DFT results

Within r²SCAN+rVV10, Fr2AgInCl6 (Fm-3m) is found to have a calculated band gap of 1.6 eV. Within r²SCAN, ScMn2Sn2 (I4/mmm) is found to have a calculated band gap of 0.0 eV. NbCo2B4 (Immm) was studied in r²SCAN, where its calculated band gap equals 0.0 eV. blödite-type Na2Zn(SO4)2·4H2O was studied in HSE, where its calculated band gap equals 6.9 eV.